Al3 Hf2 Ni1 Rh2 Ti1 (Amm2, orthorhombic), neutral aluminum vacancy (4-fold site), supercell size: 27 atoms by mBEEF => density of states N(E) averaged over approximately EF ± 0.4 eV 0.531 states/eV per atom
C2 Ca1 Co1 Fe1 (I-4m2, tetragonal), cadmium-for-calcium substitution, site fraction 1/5 by DFT-PBEsol => density of states N(E) averaged over approximately EF ± 0.4 eV 0.410 states/eV per atom
parkerite-type Rh3Bi2Se2, phosphorus-for-selenium substitution, with 12.5% phosphorus by BLYP => density of states N(E) averaged over approximately EF ± 0.4 eV 0.504 states/eV per atom
Hf1 Pt1 Te6 Zr1 (P3m1, trigonal) by r2SCAN+D3(BJ) => density of states N(E) averaged over approximately EF ± 0.4 eV 0.236 states/eV per atom